Computed values

Q: What does DFT-r2SCAN give for an additional silver atom in the amorphous Zr₂Al₂O₇ matrix (charge +2 e, most stable site in each amorphous cell, cell-averaged) (remark: a learned potential made the glass)?
A: The net atomic charge of Ag from Bader analysis is 0.92 e and the net spin moment is 1 μ_B.

Q: What does r2SCAN ΔSCF on r2SCAN+rVV10 geometries give for a surface O atom (bonded to H and 3 La; 0.3 Å below the adsorbate-free surface's top heavy atom) beside the adsorbed product of the step O-H* + TaCl5 → O-TaCl4* + HCl on hydroxylated hexagonal La₂O₃(0001) surface at a coverage of 10.0 OH nm⁻² (adsorption density 0.83 nm⁻²) (remark: its lab check passed, but had no case like this; one of several forms of this termination; the surface is metastable, as it has a lower form; the substrate's O line converged slowly; the product may have lower forms)?
A: The ΔBE_initial(O 1s) vs. substrate peak is 0.82 eV.

Task: estimate the DFT-r2SCAN result for the N-P pair (NO–PGe) in α-quartz GeO₂ (charge 0, C1 symmetry, local vibrational mode: the 3rd highest of 7, shared by the defect's P and N, in a phonon gap).
Answer: angle between the c axis and the displacement of the defect N atom 82 °

Task: estimate the RPBE + harmonic transition-state theory on rescaled r2SCAN geometries and vibrations result for Fᵢ migration in C1 Mo1 in P6̄m2 (F kicks out C and occupies its site en route, parallel to [001], the direction of fastest transport, in 1 bar F₂, dilute-solution approximation, ignoring compound precipitation) (remark: not checked against measurements).
Answer: log10 P (permeability in atoms/m/s, T = 100 °C) -51.3, log10 P (permeability in atoms/m/s, T = 400 °C) -20.3 and log10 P (permeability in atoms/m/s, T = 800 °C) -5.9

Q: What does DFT-r2SCAN give for Cd at the Al position (CdAl) in Al2 Cu1 in I4/mcm (remark: not checked against measurements)?
A: The heat of solution of cadmium (references: bulk Cd and bulk Al) is 0.78 eV.

Task: estimate the DD-PBE0 on HSE06 geometries result for the Ge-Ge pair (GeAl–GeAl) in wurtzite AlN in P6₃mc (charge -1, spin 1/2, about Cs symmetry, nucleus: Al with 4 N at 1.85 to 1.89 Å, 5.0 Å from the atom with the most spin) (remark: this charge is never the stable one; the isotropic part lacks core polarization).
Answer: ²⁷Al isotropic hyperfine coupling constant 13.4 MHz and b(²⁷Al) = (A∥ − A_iso)/2 0.73 MHz

Task: estimate the RPBE//rev-vdW-DF2 result for SiHI3 adsorbed on Ni-terminated δ-Ni2Si(100) (axes b < a < c) precovered with 15.3 Si per nm² (1.05 nm² cell) (remark: the same calculation in rev-vdW-DF2 missed its lab check on clean surfaces; an adsorbed state may be short-lived; it may split as it lands; the clean surface was searched harder than the layer; it binds differently on the clean surface).
Answer: adsorption energy penalty vs. the clean surface (positive = weaker binding) 1.46 eV

Task: estimate the DFT-r2SCAN result for an O atom (bonded to 2 Ga and 1 Zn; 3.47 Å from the defect) at an O vacancy with one H 2.2 Å away (charge -1; as H on metal; the missing O was bonded to 2 In and 1 Ga; the metals nearest to the vacant site are In at 1.4 Å, In at 1.9 Å, Ga at 2.9 Å, Zn at 3.0 Å and Ga at 3.1 Å) in low-density a-InGaZnO₄ model with ρ = 5.53 g·cm⁻³ (remark: not checked against measurements; a learned potential made the glass; it may ionize in a larger cell; metals trap two of the electrons, and in HSE06 such forms are almost never as stable as charge +1; without the cell's charged background, about 0.2 eV higher per unit of positive charge; with the core hole its sign may differ).
Answer: O 1s BE shift (initial state only) vs. mean O BE of the defect-free film -0.31 eV and ΔEB(O 1s, initial state) with respect to the same site in the defect-free cell 0.18 eV